gaseous Ni(CO)2(OH2), name: aquadicarbonylnickel
functional: CCSD(T)//ωB97X-D3(BJ)
remark: not checked against measurements; spin-contaminated
AEA to a weakly bound anionic complex of fragments: 0.13 eV
anion VDE (anion is a weakly bound complex of fragments): 0.88 eV

gaseous SiCp, name: (cyclopentadienyl)silicon
functional: CCSD(T)//ωB97X-D3(BJ)
remark: not checked against measurements; a ground state's spin is unsure
adiabatic electron affinity including structural rearrangement of the anion: 0.76 eV
vertical detachment energy of the rearranged negative ion: 1.57 eV

gaseous ZrF4(thf), name: tetrafluoro(tetrahydrofuran)zirconium
functional: PBE0-D3(BJ)//ωB97X-D3(BJ)
remark: not checked against measurements; the ion is at best metastable; a dipole-bound anion wouldn't show in this basis
EA (adiabatic): -0.16 eV

gaseous n-C3F7, name: heptafluoropropyl radical
functional: r2SCAN-D4//ωB97X-D3(BJ)
remark: this method's mean absolute error is over its lab check's limit
EA (adiabatic): 1.74 eV

gaseous Co(C2Me2)(CO)(NO), name: (2-butyne)(carbonyl)(nitrosyl)cobalt
functional: B2GP-PLYP-D3(BJ)//ωB97X-D3(BJ)
remark: not checked against measurements; the double hybrid and the other functionals disagree
EA (adiabatic): -0.04 eV

gaseous TeF6, name: tellurium hexafluoride
functional: B2GP-PLYP-D3(BJ)//ωB97X-D3(BJ)
EA (adiabatic): 3.09 eV

gaseous FeO2, name: iron dioxide
functional: ωB97M-V//ωB97X-D3(BJ)
remark: not checked against measurements; may be wrong, to judge by measurements; a ground state's spin is unsure
EA (adiabatic): 2.80 eV

gaseous CH2FCH=CH2, name: 3-fluoropropene
functional: ωB97M-V//ωB97X-D3(BJ)
remark: not checked against measurements; the ion is at best metastable
AEA to a weakly bound anionic complex of fragments: -0.24 eV
anion VDE (anion is a weakly bound complex of fragments): 3.31 eV

gaseous ZnCpEt, name: (cyclopentadienyl)(ethyl)zinc
functional: r2SCAN-D4//ωB97X-D3(BJ)
remark: not checked against measurements; the ion is at best metastable
adiabatic electron affinity including structural rearrangement of the anion: -0.04 eV
vertical detachment energy of the rearranged negative ion: 0.97 eV

gaseous CH2Cl2, name: dichloromethane
functional: ωB97M-V//ωB97X-D3(BJ)
remark: not checked against measurements
AEA to a weakly bound anionic complex of fragments: 0.59 eV

gaseous SnH3(vinyl), name: trihydrido(vinyl)tin
functional: PBE0-D3(BJ)//ωB97X-D3(BJ)
remark: not checked against measurements; the ion is at best metastable
EA (adiabatic): -0.40 eV
vertical electron detachment energy of the anion: 0.90 eV

gaseous Co(CO)2(N2), name: dicarbonyl(dinitrogen)cobalt
functional: ωB97M-V//ωB97X-D3(BJ)
remark: not checked against measurements
EA (adiabatic): 1.03 eV

gaseous WOCl, name: chlorooxotungsten
functional: B2GP-PLYP-D3(BJ)//ωB97X-D3(BJ)
remark: not checked against measurements; a ground state's spin is unsure
EA (adiabatic): 1.86 eV
vertical electron detachment energy of the anion: 1.97 eV

gaseous Ru(MeCp)H, name: hydrido(methylcyclopentadienyl)ruthenium
functional: ωB97M-V//ωB97X-D3(BJ)
remark: not checked against measurements; a ground state's spin is unsure
EA (adiabatic): 0.52 eV
vertical electron detachment energy of the anion: 0.71 eV

gaseous SiFCl, name: chlorofluorosilylene
functional: PBE0-D3(BJ)//ωB97X-D3(BJ)
remark: this method's mean absolute error is over its lab check's limit
EA (adiabatic): 0.90 eV

gaseous SiH2ClBr, name: bromochlorosilane
functional: B2GP-PLYP-D3(BJ)//ωB97X-D3(BJ)
remark: not checked against measurements
EA (adiabatic): 0.46 eV
vertical electron detachment energy of the anion: 2.54 eV

gaseous Hf(SiMe3)(OMe)3, name: trimethoxo(trimethylsilyl)hafnium
functional: B2GP-PLYP-D3(BJ)//ωB97X-D3(BJ)
remark: not checked against measurements; the ion is at best metastable; a dipole-bound anion wouldn't show in this basis
EA (adiabatic): -0.46 eV

gaseous HfCpMe3, name: (cyclopentadienyl)trimethylhafnium
functional: ωB97M-V//ωB97X-D3(BJ)
remark: not checked against measurements; the ion is at best metastable
EA (adiabatic): -0.30 eV
vertical electron detachment energy of the anion: 0.32 eV

gaseous Mg(NHtBu), name: (tert-butylamido)magnesium
functional: ωB97M-V//ωB97X-D3(BJ)
remark: not checked against measurements
EA (adiabatic): 1.15 eV

gaseous Si(OEt)2, name: diethoxosilicon
functional: r2SCAN-D4//ωB97X-D3(BJ)
remark: not checked against measurements; more diffuse functions might bind the anion more; the ion is at best metastable
EA (adiabatic): -0.02 eV
vertical electron detachment energy of the anion: 0.31 eV

gaseous SnH(CO), name: carbonylhydridotin
functional: ωB97M-V//ωB97X-D3(BJ)
remark: not checked against measurements
EA (adiabatic): 1.13 eV

gaseous S2Cl2, name: disulfur dichloride
functional: PBE0-D3(BJ)//ωB97X-D3(BJ)
remark: this method's mean absolute error is over its lab check's limit
EA (adiabatic): 2.11 eV

gaseous WCp(CO), name: carbonyl(cyclopentadienyl)tungsten
functional: B2GP-PLYP-D3(BJ)//ωB97X-D3(BJ)
remark: not checked against measurements; a ground state's spin is unsure; the ion may have a lower form
EA (adiabatic): 1.44 eV

gaseous Mo(NH3), name: amminemolybdenum
functional: CCSD(T)//ωB97X-D3(BJ)
remark: not checked against measurements; a ground state's spin is unsure; the ion is at best metastable
EA (adiabatic): 0.45 eV